Within DFT (r2SCAN), a (001)-oriented CoVO4 surface [C2/m, No. 12] (5.9 Å thin film) is found to have a largest spin moment on one atom of 2.467 μB.
Within DFT (r2SCAN), the point defect Ru_V in AlVO4 [F-43m, No. 216] (1 of 4 replaced) is found to have a net spin moment of the cell of 1 μB and a largest spin moment on one atom of 0.498 μB.
a (010)-oriented La4CSe3 surface [P2/c, No. 13] (8.4 Å thin film) was studied in DFT-PBEsol, where its work function equals 2.8 eV.
HgZnCd2S4 [Amm2, No. 38] was studied in DFT-PBEsol, where its electron effective mass equals 0.08 electron masses.
Within hybrid DFT (HSE06), SrMg5 [P6/mmm, No. 191] is found to have a density of states within about 0.4 eV of the Fermi level of 0.493 states/eV per atom.
Within AM05, Bi4SnSiO10 [Cm, No. 8] is found to have a hole mass (harmonic mean over directions) of 1.389 m_e.
Within hybrid DFT (HSE06), the point defect v_P^× in SrPd2GeP [I4mm, No. 107] (25-atom supercell, elemental reference states) (remark: doubtful: it includes the strain energy of another functional's geometry) is found to have a formation energy of 1.9 eV.
Within hybrid DFT (HSE06), Au4In2Sb [R-3m, No. 166] (remark: doubtful: it includes the strain energy of another functional's geometry) is found to have a formation energy of 0.0 eV per atom.
Within DFT (r2SCAN), a neutral Zn vacancy (site 6 of 7) in CdZn7O8 [P3m1] (64-atom cell) is found to have a mean outward shift of the defect site's first shell of neighbours of 0.176 Å and a largest shift of a host atom of 0.237 Å.
Cu substituting for Zn in Mg5AgZn2 [Fmmm] (1 in 8) was studied in BEEF-vdW, where its density of states within about 0.4 eV of the Fermi level equals 0.335 states/eV per atom.
The (100) surface of Sc2Se [Pnma] (3.6 Å film) was studied in HSE12 (remark: doubtful), where its calculated smallest direct gap equals 0.495 eV.
Sn2Sb2Se5 [P-3m1, No. 164] was studied in r2SCAN+rVV10, where its lattice constant a equals 4.111 Å and its lattice constant c equals 16.62 Å.